crystal & space group & method & remark & formation energy from the elements [eV atom⁻¹] \\
\hline
Pt7Ag6 & #166 & HSE06 & doubtful: it includes the strain energy of another functional's geometry & 0.0 \\
Cd2ZnHg5S2Te6 & #8 & SOGGA11 & - & -0.3 \\
Cs3RbPt2Bi4 & #38 & r2SCAN & - & -0.5 \\
ScZr2Al & P4/mmm & r2SCAN+SOC & - & -0.3 \\